Calculated properties

Mn3Pd12Sn (P4/mmm)
functional: r2SCAN
Mn 3d electron count per atom (filled states): 5.4
occupied Mn 3d band center relative to the Fermi level: -2.87 eV
Pd 4d electron count per atom (filled states): 9.4
occupied Pd 4d band center relative to the Fermi level: -2.67 eV
Sn 5s electron count per atom (filled states): 1.4
occupied Sn 5s band center relative to the Fermi level: -7.69 eV

Mg5Ga4Ge (No. 123)
functional: r2SCAN
Ge 4p electron count per atom (filled states): 3.4
occupied Ge 4p band center relative to the Fermi level: -3.26 eV

PbPaVO5 (No. 15)
functional: r2SCAN
Pb 6s electron count per atom (filled states): 1.9
normalized first moment of the occupied Pb 6s projected density of states about the VBM: -8.13 eV
Pb 6p electron count per atom (filled states): 0.8
normalized first moment of the occupied Pb 6p projected density of states about the VBM: -5.54 eV
Pa 6d electron count per atom (filled states): 1.6
normalized first moment of the occupied Pa 6d projected density of states about the VBM: -5.90 eV

chalcopyrite BeSnN2
functional: r2SCAN
Sn 5s electron count per atom (filled states): 1.0
normalized first moment of the occupied Sn 5s projected density of states about the VBM: -7.56 eV
Sn 5p electron count per atom (filled states): 1.2
normalized first moment of the occupied Sn 5p projected density of states about the VBM: -3.28 eV
N 2p electron count per atom (filled states): 4.2
normalized first moment of the occupied N 2p projected density of states about the VBM: -2.71 eV

Ag5ZnSb (No. 123)
functional: r2SCAN
Sb 5p electron count per atom (filled states): 3.8
occupied Sb 5p band center relative to the Fermi level: -2.95 eV

Sr2CuZn4Ge3 (P-4m2)
functional: r2SCAN
Ge 4p electron count per atom (filled states): 4.0
occupied Ge 4p band center relative to the Fermi level: -2.76 eV

Pd2Cu2AgAu2 (No. 12)
functional: r2SCAN
Pd 4d electron count per atom (filled states): 9.5
occupied Pd 4d band center relative to the Fermi level: -2.35 eV
Cu 3d electron count per atom (filled states): 9.8
occupied Cu 3d band center relative to the Fermi level: -2.34 eV
Ag 4d electron count per atom (filled states): 9.8
occupied Ag 4d band center relative to the Fermi level: -4.58 eV

Yb4Ni13C4 (Cmmm)
functional: r2SCAN
Yb 5d electron count per atom (filled states): 2.2
occupied Yb 5d band center relative to the Fermi level: -3.17 eV
Yb 4f electron count per atom (filled states): 13.5
occupied Yb 4f band center relative to the Fermi level: -1.00 eV
Ni 3d electron count per atom (filled states): 8.8
occupied Ni 3d band center relative to the Fermi level: -2.06 eV

CaAgVO4 (P21/m)
functional: r2SCAN
Ag 4d electron count per atom (filled states): 9.8
normalized first moment of the occupied Ag 4d projected density of states about the VBM: -1.69 eV
V 3d electron count per atom (filled states): 3.0
normalized first moment of the occupied V 3d projected density of states about the VBM: -3.78 eV
O 2p electron count per atom (filled states): 5.0
normalized first moment of the occupied O 2p projected density of states about the VBM: -2.80 eV

RuOF2 (Immm)
functional: r²SCAN+rVV10
Ru 4d electron count per atom (filled states): 5.8
normalized first moment of the occupied Ru 4d projected density of states about the VBM: -3.37 eV
O 2p electron count per atom (filled states): 4.7
normalized first moment of the occupied O 2p projected density of states about the VBM: -4.56 eV
F 2p electron count per atom (filled states): 5.5
normalized first moment of the occupied F 2p projected density of states about the VBM: -5.53 eV

C11H11IN4O (No. 2)
functional: r²SCAN+rVV10
N 2p electron count per atom (filled states): 3.3
normalized first moment of the occupied N 2p projected density of states about the VBM: -6.04 eV
I 5p electron count per atom (filled states): 5.7
normalized first moment of the occupied I 5p projected density of states about the VBM: -0.24 eV

BaPuO3 (No. 221)
functional: r²SCAN+U
O 2p electron count per atom (filled states): 4.8
normalized first moment of the occupied O 2p projected density of states about the VBM: -2.96 eV

La2RuIrP2O2 (P-4m2)
functional: r2SCAN
Ir 5d electron count per atom (filled states): 7.8
occupied Ir 5d band center relative to the Fermi level: -4.05 eV
P 3p electron count per atom (filled states): 3.4
occupied P 3p band center relative to the Fermi level: -4.87 eV
O 2p electron count per atom (filled states): 4.6
occupied O 2p band center relative to the Fermi level: -4.25 eV

Ac2NpO5 (No. 15)
functional: r²SCAN+U
Np 5f electron count per atom (filled states): 3.8
normalized first moment of the occupied Np 5f projected density of states about the VBM: -1.00 eV
O 2p electron count per atom (filled states): 4.7
normalized first moment of the occupied O 2p projected density of states about the VBM: -3.14 eV

Mg3Pd7As4 (C2/m)
functional: r2SCAN
Pd 4d electron count per atom (filled states): 9.3
occupied Pd 4d band center relative to the Fermi level: -3.37 eV
As 4s electron count per atom (filled states): 1.7
occupied As 4s band center relative to the Fermi level: -11.56 eV
As 4p electron count per atom (filled states): 3.7
occupied As 4p band center relative to the Fermi level: -4.10 eV

EuAuCd (Pnma)
functional: r2SCAN
Cd 4d electron count per atom (filled states): 9.9
occupied Cd 4d band center relative to the Fermi level: -9.14 eV

BaPdIn2Si (No. 107)
functional: r2SCAN
In 5p electron count per atom (filled states): 2.1
occupied In 5p band center relative to the Fermi level: -3.12 eV
Si 3p electron count per atom (filled states): 3.1
occupied Si 3p band center relative to the Fermi level: -2.54 eV

YInTeO6 (No. 149)
functional: r2SCAN
Y 4d electron count per atom (filled states): 1.0
normalized first moment of the occupied Y 4d projected density of states about the VBM: -2.63 eV
In 5s electron count per atom (filled states): 0.5
normalized first moment of the occupied In 5s projected density of states about the VBM: -4.66 eV
In 5p electron count per atom (filled states): 0.7
normalized first moment of the occupied In 5p projected density of states about the VBM: -2.98 eV

Ag2CuF4 (No. 65)
functional: r²SCAN+U
Ag 4d electron count per atom (filled states): 9.9
normalized first moment of the occupied Ag 4d projected density of states about the VBM: -1.37 eV
Cu 3d electron count per atom (filled states): 9.1
normalized first moment of the occupied Cu 3d projected density of states about the VBM: -4.08 eV
F 2p electron count per atom (filled states): 5.7
normalized first moment of the occupied F 2p projected density of states about the VBM: -4.32 eV

LiGa(NH2)4 (P21)
functional: r²SCAN+rVV10
Ga 4s electron count per atom (filled states): 0.8
normalized first moment of the occupied Ga 4s projected density of states about the VBM: -7.24 eV
Ga 4p electron count per atom (filled states): 1.0
normalized first moment of the occupied Ga 4p projected density of states about the VBM: -3.06 eV
N 2p electron count per atom (filled states): 4.4
normalized first moment of the occupied N 2p projected density of states about the VBM: -3.20 eV

C14H26Cl4Hg2N2O4P2S2 (No. 2)
functional: r²SCAN+rVV10
N 2p electron count per atom (filled states): 4.0
normalized first moment of the occupied N 2p projected density of states about the VBM: -5.99 eV
H 1s electron count per atom (filled states): 0.7
normalized first moment of the occupied H 1s projected density of states about the VBM: -5.85 eV
Hg 5d electron count per atom (filled states): 10
normalized first moment of the occupied Hg 5d projected density of states about the VBM: -6.17 eV

La3Ni2Ga4 (C2/m)
functional: r2SCAN
La 5d electron count per atom (filled states): 2.2
occupied La 5d band center relative to the Fermi level: -2.05 eV
La 4f electron count per atom (filled states): 0.2
occupied La 4f band center relative to the Fermi level: -1.35 eV
Ni 3d electron count per atom (filled states): 8.8
occupied Ni 3d band center relative to the Fermi level: -1.84 eV

YbTaF7 (No. 11)
functional: r2SCAN
F 2p electron count per atom (filled states): 5.5
normalized first moment of the occupied F 2p projected density of states about the VBM: -7.92 eV

MgAu2Zn2Ga2 (No. 12)
functional: r2SCAN
Au 5d electron count per atom (filled states): 9.6
occupied Au 5d band center relative to the Fermi level: -5.74 eV
Zn 3d electron count per atom (filled states): 10
occupied Zn 3d band center relative to the Fermi level: -7.81 eV
Ga 4s electron count per atom (filled states): 1.5
occupied Ga 4s band center relative to the Fermi level: -6.87 eV